Simulation summary

compound; space group; system; functional; remark; result
tetragonal Ca4AsPO; No. 107; O-site vacancy (V_O), in the growth that favours it most; r²SCAN with HSE06 band edges; further charges may be stable; "formation energy E_f of the defect with charge +2 for a Fermi level at the top of the valence band -0.99 eV; formation energy E_f of the defect with charge +1 for a Fermi level at the top of the valence band -0.91 eV; formation energy E_f of the defect with charge 0 for a Fermi level at the top of the valence band 0.52 eV"
hexagonal Sc2(SeO3)3; No. 176; O self-interstitial (O_i), in the growth that favours it most; r²SCAN with HSE06 band edges; -; "formation energy E_f of the defect with charge +2 for a Fermi level at the top of the valence band 0.27 eV; formation energy E_f of the defect with charge 0 for a Fermi level at the top of the valence band 1.01 eV; formation energy E_f of the defect with charge -2 for a Fermi level at the top of the valence band 8.55 eV"
α-Mg2V2O7; P21/c; interstitial Mg, in the growth that favours it most; r²SCAN with HSE06 band edges; further charges may be stable; "formation energy E_f of the defect with charge +2 for a Fermi level at the top of the valence band -4.05 eV; formation energy E_f of the defect with charge +1 for a Fermi level at the top of the valence band -1.35 eV; formation energy E_f of the defect with charge 0 for a Fermi level at the top of the valence band 2.13 eV"
Mg2SiO4; Fd-3m; interstitial H, in the growth that favours it most; r²SCAN with HSE06 band edges; -; "formation energy E_f of the defect with charge +1 for a Fermi level at the top of the valence band -1.55 eV; formation energy E_f of the defect with charge 0 for a Fermi level at the top of the valence band 4.25 eV; formation energy E_f of the defect with charge -1 for a Fermi level at the top of the valence band 8.23 eV"
monoclinic ordered Ge0.4375Si0.5625; No. 6; Sn dopant on a Ge site (Sn_Ge), site 1a at 0.63 0 0.63, in the growth that favours it most; r²SCAN with HSE06 band edges; -; formation energy E_f of the defect with charge 0 for a Fermi level at the top of the valence band 0.44 eV
cubic ZnSe; -; Li dopant on a Zn site (Li_Zn), in the growth that favours it most; r²SCAN with HSE06 band edges; -; "formation energy E_f of the defect with charge +1 for a Fermi level at the top of the valence band 1.47 eV; formation energy E_f of the defect with charge 0 for a Fermi level at the top of the valence band 1.07 eV; formation energy E_f of the defect with charge -1 for a Fermi level at the top of the valence band 1.18 eV"
rhombohedral Al2(CN2)3; No. 167; Si dopant on a N site (Si_N), in equilibrium with the phases into which the crystal would decompose; r²SCAN with HSE06 band edges; further charges may be stable; "formation energy E_f of the defect with charge +3 for a Fermi level at the top of the valence band 1.89 eV; formation energy E_f of the defect with charge +2 for a Fermi level at the top of the valence band 4.37 eV; formation energy E_f of the defect with charge +1 for a Fermi level at the top of the valence band 6.50 eV; formation energy E_f of the defect with charge 0 for a Fermi level at the top of the valence band 8.92 eV; formation energy E_f of the defect with charge -1 for a Fermi level at the top of the valence band 12.05 eV"
Al5C3N; P63mc; interstitial H, in the growth that favours it most; r²SCAN with HSE06 band edges; further charges may be stable; "formation energy E_f of the defect with charge +1 for a Fermi level at the top of the valence band 0.29 eV; formation energy E_f of the defect with charge -1 for a Fermi level at the top of the valence band 2.48 eV"
tetragonal Al2S3; -; S-site vacancy (V_S), site 16h at 0 0.01 0.75, in the growth that favours it most; r²SCAN with HSE06 band edges; -; formation energy E_f of the defect with charge +2 for a Fermi level at the top of the valence band -1.98 eV
half-Heusler HfCoSb; -; Te dopant on a Sb site (Te_Sb), in the growth that favours it most; r²SCAN with HSE06 band edges; further charges may be stable; "formation energy E_f of the defect with charge +1 for a Fermi level at the top of the valence band -0.71 eV; formation energy E_f of the defect with charge 0 for a Fermi level at the top of the valence band 0.73 eV"
hexagonal WS2; No. 187; Fe dopant on a W site (Fe_W), site 2h at 1/3 2/3 0.32, in the growth that favours it most; r²SCAN+rVV10 with HSE06 band edges; further charges may be stable; "formation energy E_f of the defect with charge +2 for a Fermi level at the top of the valence band 2.08 eV; formation energy E_f of the defect with charge +1 for a Fermi level at the top of the valence band 2.04 eV; formation energy E_f of the defect with charge 0 for a Fermi level at the top of the valence band 2.36 eV; formation energy E_f of the defect with charge -1 for a Fermi level at the top of the valence band 2.99 eV; formation energy E_f of the defect with charge -2 for a Fermi level at the top of the valence band 4.88 eV"
chalcopyrite AgGaS2; I-42d; Sr on Ag's site, in the growth that favours it most; r²SCAN with HSE06 band edges; -; "formation energy E_f of the defect with charge +1 for a Fermi level at the top of the valence band 0.22 eV; formation energy E_f of the defect with charge 0 for a Fermi level at the top of the valence band 2.43 eV; formation energy E_f of the defect with charge -1 for a Fermi level at the top of the valence band 5.46 eV"